First-principles data

Compound & Space group & Theory & Remark & Energy of mixing from La4MgIn3 and Sr4MgIn3 in the R-3m structure [meV/atom] \\
\hline
Sr3LaMgIn3 & R3m, No. 160 & vdW-DF-C09 & doubtful: it includes the strain energy of another functional's geometry & 17.04 \\
SrLa3MgIn3 & R3m & vdW-DF-C09 & doubtful: it includes the strain energy of another functional's geometry & 8.764 \\